Q: What does DFT-PBEsol give for F migration along the Ti-terminated Ir(111)/TiN(111) coincidence interface (commensurate 16:13 interface supercell, rotated 13.9°, TiN strained 0.8%/0.8%) (remark: the same calculation in r2SCAN missed its lab check; an idealized interface; metastable, as the host can rebuild around the defect)?
A: The segregation energy from its most stable site in bulk Ir (negative if bound) is -2.96 eV.

Q: What does DFT-PBEsol give for germanium diffusion along the Σ5 (210)[001] symmetric tilt grain boundary in fcc iridium (remark: the same calculation in r2SCAN missed its lab check)?
A: The segregation energy from its most stable site in bulk Ir (negative if bound) is -1.26 eV.

Task: estimate the RPBE result for Cl diffusion along the coincidence interface of Ir(111) with bcc Ta(110) (6:5 surface unit cells, twist angle 19.5°, in-plane strain in Ta of 0.8% and -1.3%) (remark: the same calculation in r2SCAN missed its lab check; an idealized interface; metastable, as the host can rebuild around the defect).
Answer: segregation energy from its most stable site in bulk Ir (negative if bound) -1.62 eV

Task: estimate the DFT-PBEsol result for interphase-boundary diffusion of Mo along coincidence-matched Ir(111)/O-terminated α-quartz SiO₂(0001) (commensurate 13:4 interface supercell, rotated 13.9°, SiO₂ strained -0.4%/-0.4%) (remark: the same calculation in r2SCAN missed its lab check; an idealized interface; metastable, as the host can rebuild around the defect).
Answer: segregation energy from its most stable site in bulk Ir (negative if bound) -1.20 eV